Calculations on the reaction Zr* + F* + CH4(g) → Zr(CH3)* + HF(g) at a top Zr atom (originally bonded to 6 F) on (1̄11)-oriented β-ZrF₄ surface (1.80 nm² supercell) with rev-vdW-DF2//r²SCAN+rVV10 (remark: not checked against measurements) yield a reaction energy of the ligand's uptake of 2.47 eV. Calculations on Cr on Si's site in 4H-SiC (space group P63mc) (4H polytype, hexagonal (h) Si site, neutral, 2 unpaired electrons) with DFT-PBEsol (remark: from a small supercell, whose images affect the defect strongly) yield an on-site force constant of Cr (softest direction) of 20.8 eV/Å², an on-site force constant of Cr (intermediate direction) of 20.9 eV/Å² and an on-site force constant of Cr (stiffest direction) of 20.9 eV/Å².